Simulation summary

rev-vdW-DF2 run on CH2OH adsorbed on Ru(10-15) precovered with 8.9 O per nm², 1.35 nm² cell (remark: this method missed its lab check on clean surfaces; the search may have missed a lower arrangement of the layer) finished: formation energy relative to CH4(g), H2O(g) and H2(g) = 0.77 eV, ΔΔE_ads vs. clean surface (positive = weaker binding) = 0.41 eV
DFT-HSE06 run on a Si dangling bond (backed by one Ge, one O and one Si) with added Cl near the interface of HfO2/SiO2 on Si0.5Ge0.5(001) strained to Si, 0.4 Å into the Si0.5Ge0.5 from interface 4, the lower (001) face of Si0.5Ge0.5 against SiO2 (remark: one site in one model; shallow levels aren't counted; a lower structure may be missing) finished: q (E_VBM ≤ EF ≤ E_CBM, Si0.5Ge0.5) = 0.00 e
HSE06 ΔSCF on r2SCAN+rVV10 geometries run on clean GaAs(110) surface, surface Ga atom (bonded to 3 As, and to N of the adsorbate; 0.2 Å below the adsorbate-free surface's top heavy atom) beside intact adsorbed SiMe3(NHSiMe3), coverage 0.74 per nm² (remark: its lab check passed, but had no case like this; its calibration, in a metal, may not carry over) finished: Ga 2p3/2 binding energy (referenced to the vacuum level of the adsorbate-free surface, calibrated to one measured line) = 1122.05 eV
binary-encounter-Bethe (BEB) theory on G0W0 levels//ωB97X-D3(BJ) run on gaseous TaClBr2, name: dibromochlorotantalum (remark: not checked against measurements; a ground state's spin is unsure) finished: total electron ionization cross section at 50 eV = 16.8 Å², total electron ionization cross section at 70 eV = 17.0 Å², total electron ionization cross section at 100 eV = 16.0 Å², total electron ionization cross section at 200 eV = 12.1 Å², total electron ionization cross section at 500 eV = 6.82 Å², total electron ionization cross section at 1000 eV = 4.07 Å²